Calculated properties

PBEsol run on rhombohedral CdB2TiO6 [R-3] finished: density ρ = 4.584 g/cm3, mean nearest-neighbour distance = 1.533 Å, a-axis length = 4.800 Å, lattice parameter c = 15.14 Å, ⟨dNN⟩ (Cd site, 6-fold coordination) = 2.322 Å
PBE run on monoclinic Nb4CN3 [C2/m], P-3m1 configuration finished: density ρ = 8.155 g/cm3, mean nearest-neighbour distance = 2.201 Å
PBEsol run on orthorhombic TiSi2O6 [C222] finished: density ρ = 2.344 g/cm3, mean nearest-neighbour distance = 1.643 Å, a-axis length = 5.155 Å, lattice parameter b = 9.433 Å, lattice parameter c = 5.827 Å, ⟨dNN⟩ (Ti site, 4-fold coordination) = 1.801 Å
PBE run on hexagonal HfN [P6_3/mmc], NiAs-type starting geometry finished: density ρ = 13.10 g/cm3, mean nearest-neighbour distance = 2.307 Å, a-axis length = 3.154 Å, lattice parameter c = 5.664 Å, minimum distance from Hf to any other atom = 2.307 Å [measured: HfN (fcc, Fm-3m): density 13.84 g/cm³ (theoretical density)]
PBE run on cubic Cu3Ge [Pm-3m] finished: density ρ = 8.407 g/cm3, mean nearest-neighbour distance = 2.639 Å, a-axis length = 3.732 Å, ⟨dNN⟩ (Cu site, 12-fold coordination) = 2.639 Å
PBEsol run on tetragonal FeF2 [P4_2/mnm] finished: density ρ = 4.394 g/cm3, mean nearest-neighbour distance = 1.970 Å, a-axis length = 4.633 Å, lattice parameter c = 3.304 Å, ⟨dNN⟩ (Fe site, 6-fold coordination) = 2.061 Å [measured: density 4.28 g/cm³ (rutile), a = 4.7 Å (tP6)]
PBE run on La3Pb [Pm-3m] finished: density ρ = 7.854 g/cm3, mean nearest-neighbour distance = 3.599 Å, a-axis length = 5.090 Å, ⟨dNN⟩ (Pb site, 12-fold coordination) = 3.599 Å
PBEsol run on TaNbSb2 [Pc] finished: density ρ = 10.38 g/cm3, mean nearest-neighbour distance = 2.770 Å, a-axis length = 5.226 Å, lattice parameter b = 5.228 Å, lattice parameter c = 6.598 Å, interaxial angle β in the conventional cell = 113.3 deg
PBE run on tetragonal Pt6FeMn [P4/mmm] finished: density ρ = 17.68 g/cm3, mean nearest-neighbour distance = 2.759 Å, a-axis length = 3.918 Å, lattice parameter c = 7.840 Å, ⟨dNN⟩ (Pt site, 12-fold coordination) = 2.771 Å
PBE run on rhombohedral Ga3In4P7 [R3m] finished: density ρ = 4.369 g/cm3, mean nearest-neighbour distance = 2.459 Å, a-axis length = 4.077 Å, lattice parameter c = 70.14 Å, ⟨dNN⟩ (P site, 4-fold coordination) = 2.501 Å
rev-vdW-DF2 run on orthorhombic GeSiC2 [Amm2] finished: density ρ = 3.539 g/cm3, mean nearest-neighbour distance = 1.812 Å, a-axis length = 6.741 Å, lattice parameter b = 6.332 Å, lattice parameter c = 10.97 Å
PBE run on monoclinic In2O3 [C2/m] finished: density ρ = 6.693 g/cm3, mean nearest-neighbour distance = 2.111 Å, a-axis length = 12.32 Å, lattice parameter b = 3.364 Å, lattice parameter c = 6.923 Å, interaxial angle β in the conventional cell = 106.2 deg [measured: In2O3 (phase not stated): density 7.179 g/cm³ (cubic)]
PBE run on rhombohedral In2S3 [R-3] finished: density ρ = 4.529 g/cm3, mean nearest-neighbour distance = 2.618 Å, a-axis length = 6.625 Å, lattice parameter c = 18.86 Å, ⟨dNN⟩ (In site, 6-fold coordination) = 2.663 Å [measured: In2S3 (β, I41/amd): density 4.63 g/cm³ (300 K)]
LDA run on trigonal Sc3BN4 [P3m1] finished: density ρ = 3.499 g/cm3, mean nearest-neighbour distance = 1.870 Å, a-axis length = 3.327 Å, lattice parameter c = 9.989 Å, ⟨dNN⟩ (Sc site, 4-fold coordination) = 2.037 Å
rev-vdW-DF2 run on monoclinic MnBiSe3 [C2/m] finished: density ρ = 6.744 g/cm3, mean nearest-neighbour distance = 2.554 Å, a-axis length = 6.748 Å, lattice parameter b = 11.56 Å, lattice parameter c = 6.684 Å, interaxial angle β in the conventional cell = 108.8 deg
PBE run on Ca3ZrCAs2 [P-6m2] finished: density ρ = 3.605 g/cm3, mean nearest-neighbour distance = 2.639 Å, a-axis length = 4.195 Å, lattice parameter c = 11.28 Å, ⟨dNN⟩ (Zr site, 3-fold coordination) = 2.422 Å
PBEsol run on cubic PtNa2H6 [Fm-3m], +3% isotropic strain within the (001) plane finished: density ρ = 4.166 g/cm3, mean nearest-neighbour distance = 1.853 Å, shortest bond length from H to its first coordination sphere = 1.645 Å, distance from H to its farthest first-shell neighbor = 1.645 Å, out-of-plane strain normal to (001) = -1.995 %
PBE run on rhombohedral CoPdSi4 [R-3m] finished: density ρ = 5.301 g/cm3, mean nearest-neighbour distance = 2.344 Å, a-axis length = 3.904 Å, lattice parameter c = 19.77 Å, ⟨dNN⟩ (Pd site, 8-fold coordination) = 2.495 Å
rev-vdW-DF2 run on hexagonal BiZnPbI [P-6m2] finished: density ρ = 7.235 g/cm3, mean nearest-neighbour distance = 2.864 Å, a-axis length = 3.911 Å, lattice parameter c = 21.09 Å, ⟨dNN⟩ (I site, 3-fold coordination) = 2.767 Å
PBEsol run on Ru2GeO [P-6m2] finished: density ρ = 9.899 g/cm3, mean nearest-neighbour distance = 2.347 Å, a-axis length = 2.854 Å, lattice parameter c = 13.83 Å, ⟨dNN⟩ (Ge site, 6-fold coordination) = 2.493 Å
PBE run on SnHfSi2O8 [C2] finished: density ρ = 3.204 g/cm3, mean nearest-neighbour distance = 1.686 Å, a-axis length = 7.873 Å, lattice parameter b = 8.104 Å, lattice parameter c = 7.821 Å, interaxial angle β in the conventional cell = 90.56 deg
rVV10 run on trigonal B2NSb [P-3m1] finished: density ρ = 4.909 g/cm3, mean nearest-neighbour distance = 1.819 Å, a-axis length = 2.824 Å, lattice parameter c = 15.41 Å, ⟨dNN⟩ (Sb site, 3-fold coordination) = 2.404 Å
r2SCAN run on fluorite-type CoSi2 [Fm-3m], -2% biaxial strain in the (001) plane finished: density ρ = 5.172 g/cm3, mean nearest-neighbour distance = 2.291 Å, shortest bond length from Co to its first coordination sphere = 2.291 Å, distance from Co to its farthest first-shell neighbor = 2.291 Å, out-of-plane strain normal to (001) = 2.617 % [measured: unstrained CoSi2 (Fm-3m): density 4.9 g/cm³ (300 K)]
PBE+D3(BJ) run on monoclinic Hf2S2SeTe [Pm] finished: density ρ = 7.210 g/cm3, mean nearest-neighbour distance = 2.593 Å, a-axis length = 6.241 Å, lattice parameter b = 3.577 Å, lattice parameter c = 12.96 Å, interaxial angle β in the conventional cell = 91.42 deg
PBE run on AlMn2B2 MAB phase, alternating spin-up and spin-down (001) planes finished: density ρ = 5.783 g/cm3, mean nearest-neighbour distance = 2.009 Å
PBE run on cubic HfO2 [Fm-3m] finished: density ρ = 10.71 g/cm3, mean nearest-neighbour distance = 2.196 Å, a-axis length = 5.072 Å, minimum distance from Hf to any other atom = 2.196 Å [measured: density 10.3 g/cm³ (fluorite, high-temperature phase), a = 5.12 Å (fluorite)]
r2SCAN run on HfTiSe4 [Cmmm], at 6 GPa finished: density ρ = 6.592 g/cm3, mean nearest-neighbour distance = 2.515 Å, minimum distance from Ti to any other atom = 2.476 Å
PBEsol run on CuIr3Ni2 [P3m1] finished: density ρ = 16.46 g/cm3, mean nearest-neighbour distance = 2.548 Å, a-axis length = 2.658 Å, lattice parameter c = 12.49 Å, ⟨dNN⟩ (Cu site, 12-fold coordination) = 2.651 Å
PBEsol run on hexagonal BiZr [P6_3/mmc] finished: density ρ = 9.605 g/cm3, mean nearest-neighbour distance = 2.935 Å, a-axis length = 4.179 Å, lattice parameter c = 13.73 Å, ⟨dNN⟩ (Bi site, 6-fold coordination) = 2.962 Å
PBEsol run on Na2Mg2CS [Pmm2] finished: density ρ = 1.867 g/cm3, mean nearest-neighbour distance = 2.427 Å, a-axis length = 3.999 Å, lattice parameter b = 4.562 Å, lattice parameter c = 6.761 Å, ⟨dNN⟩ (S site, 3-fold coordination) = 2.480 Å
PBEsol run on zinc-blende CuCl, -2% strain applied along the [001] axis finished: density ρ = 4.439 g/cm3, mean nearest-neighbour distance = 2.292 Å, shortest bond length from Cl to its first coordination sphere = 2.292 Å, distance from Cl to its farthest first-shell neighbor = 2.292 Å, mean transverse strain ε_trans = 0.900 % [measured: unstrained CuCl (zincblende, F-43m): density 4.136 g/cm³]
PBE run on rhombohedral GaInN2 [R3m] finished: density ρ = 6.343 g/cm3, mean nearest-neighbour distance = 2.017 Å, a-axis length = 3.394 Å, lattice parameter c = 16.73 Å, average distance from the Ga site to its first coordination shell = 1.942 Å